With r²SCAN on HSE06 geometries, we obtain for As on N's site in wurtzite AlN (P63mc) (charge +2, spin 1, about Cs symmetry, nucleus: Al with 3 N at 1.84 to 1.86 Å and 1 As at 2.31 Å, 2.31 Å from the atom with the most spin) a ²⁷Al CQ of 10.5 MHz and a net spin within the atom's Voronoi cell of 0.018 electrons. With PBEsol on HSE06 geometries, we obtain for the V_O–V_O center in sapphire (aluminium oxide) (charge +1, spin 1/2, about Ci symmetry, nucleus: Al with 4 O at 1.85 to 1.97 Å, 3.27 Å from the atom with the most spin, mean of 2 alike) a ²⁷Al CQ of 8.13 MHz and a net spin within the atom's Voronoi cell of 0.114 electrons.